DFT results

| formula | symmetry | system | functional | remark | result |
|---|---|---|---|---|---|
| trigonal Fe10Al6B | No. 162 | (10-11) surface plane | DFT-r2SCAN | - | work function 4.2 eV |
| Cu3TaTe2Se2 | Cmm2 | - | r2SCAN's bands fitted to HSE06's (with spin-orbit coupling) | - | band gap of the bands used, in HSE06 with spin-orbit coupling 1.73 eV |
| orthorhombic Hf3SiC | No. 63 | (011) surface plane | DFT-r2SCAN | - | work function 3.8 eV |
| tetragonal Li2ZnSiSe4 | No. 82 | - | r2SCAN+rVV10 | - | shear modulus 19 GPa; Young's modulus 49 GPa |
| tetragonal Cu4Au3Al | No. 123 | - | DFT-r2SCAN | - | bulk modulus 155 GPa |
| tetragonal Mg2PdAg | No. 123 | - | DFT-r2SCAN | - | bulk modulus 83 GPa |
| monoclinic Zr4NbC5 | No. 12 | - | DFT-r2SCAN | - | formation energy -0.9 eV per atom |
| monoclinic ZrVO4 | No. 13 | - | HSE06, on the structure from r2SCAN, of the electrons alone, at long wavelengths | - | birefringence 0.160; refractive index 2.352 |
| monoclinic Ca2TaMoO6 | No. 11 | - | r2SCAN+U, with HSE06's ε∞ | - | highest vibration at Γ, with the longitudinal shift 816 cm⁻¹; largest principal refractive index 2.27 |
| monoclinic CdSe2O5 | No. 15 | - | PBEsol, harmonic | - | lowest optical phonon at Γ (negative if imaginary) by PBEsol -15 cm⁻¹; highest phonon at Γ without the LO shift by PBEsol 844 cm⁻¹; lowest phonon among the waves that double the cell (negative if imaginary) by PBEsol -28 cm⁻¹; most imaginary phonon (negative, or 0 if there is none) by PBEsol -28 cm⁻¹; top of the phonon spectrum by PBEsol 878 cm⁻¹ |
| beta-HfMo2O8 | No. 15 | - | r2SCANh | without LO-TO splitting | highest zone-center phonon frequency 1052 cm⁻¹ |
| cubic BaRh2 | No. 227 | - | DFT-r2SCAN | - | net magnetic moment 0.2 μB per atom |
| Sc2Os12P7 | P-6 | - | DFT-r2SCAN | - | spread of the superconducting gap over the Fermi surface in r2SCAN 23 %; coherence length without defects in r2SCAN 155 nm; London penetration depth without defects in r2SCAN 115 nm; product of λ and the phonons' mean square energy in r2SCAN 336 meV²; logarithmic mean energy of the phonons that couple 19.3 meV |
| tetragonal YPd2O4 | No. 88 | - | r2SCAN, intrinsic part, bands filled at 300 K | - | spin Hall conductivity in r2SCAN with the spin along its own flow 63 ħ/e S/cm; spin Hall conductivity in r2SCAN 60 ħ/e S/cm |
| orthorhombic Gd3GaO6 | No. 36 | - | r2SCAN, for one domain at 0 K | - | size of the longitudinal piezoelectric coefficient d along c 1.2 pC/N |
| tetragonal Al2TeS2 | No. 109 | - | DFT-r2SCAN | - | electronic permittivity 5.20 |